With PBEsol, we obtain for a neutral N vacancy (next to 4 Ge) in Ge5SiN8 (R-3m) (28-atom cell) a theoretical widest gap near the Fermi level of 0.706 eV and a theoretical gap between filled and empty levels of 0.000 eV.

With HSE03, we obtain for a sheet of Hf3S4Se2 a theoretical widest gap near the Fermi level of 1.490 eV and a theoretical gap between filled and empty levels of 1.490 eV.

Calculations on ordered SnS₁.₇₅Se₀.₂₅ (P1) with HSE06@PBE yield a theoretical widest gap near the Fermi level of 1.673 eV and a theoretical gap between filled and empty levels of 1.673 eV.

Calculations on Cd substituting for Li in α-LiAlO2 (R-3m) (1 in 16) with PBEsol yield a theoretical widest gap near the Fermi level of 5.012 eV and a theoretical gap between filled and empty levels of 0.000 eV.

Calculations on a neutral vacant oxygen site in cubic tungstic oxide (32 atoms per supercell) with HSE06 yield a theoretical widest gap near the Fermi level of 1.177 eV and a theoretical gap between filled and empty levels of 0.000 eV. Experimentally, undoped WO3 (P21/c) has a band gap of 2.6 eV.

With r²SCAN+D3(BJ), we obtain for Ge₂SiN₄ (Cc) a theoretical widest gap near the Fermi level of 3.170 eV and a theoretical gap between filled and empty levels of 3.170 eV.

With GFN1-xTB (tight binding), we obtain for a neutral H interstitial in W2MoS6 (Cm) (36-atom cell) a theoretical widest gap near the Fermi level of 1.263 eV and a theoretical gap between filled and empty levels of 0.000 eV.

With PBEsol, we obtain for a neutral Hf vacancy in CdHfO3 (R3c) (70-atom cell) a theoretical widest gap near the Fermi level of 2.376 eV and a theoretical gap between filled and empty levels of 0.000 eV.

With r2SCAN, we obtain for SnGe₂S₃ (P3m1) a theoretical widest gap near the Fermi level of 0.267 eV and a theoretical gap between filled and empty levels of 0.267 eV.

Calculations on a neutral silicon interstitial in open-framework elemental silicon (Si24) (Cmcm) (36 atoms per supercell) with PBE0 yield a theoretical widest gap near the Fermi level of 0.256 eV and a theoretical gap between filled and empty levels of 0.000 eV. In the lab, undoped Si (Si24, Cmcm) shows a band gap of 1.35 eV (quasi-direct).

Calculations on As substituting for Te in InAlCTe (R3m) (25% As) with BLYP yield a theoretical widest gap near the Fermi level of 0.695 eV and a theoretical gap between filled and empty levels of 0.000 eV.

With PBE, we obtain for 2H-aluminium phosphide a theoretical widest gap near the Fermi level of 1.952 eV and a theoretical gap between filled and empty levels of 1.952 eV. In experiments on AlP (zincblende, F-43m), the band gap is 2.45 eV (298 K, indirect).